Compound; Symmetry; Functional; Average volume per atom [A^3/atom]
Sr2BiTaO6; P21/c; MACE-MPA-0 (machine-learned potential); 15
BaPbZr2O6; Amm2; MACE-MPA-0 (machine-learned potential); 15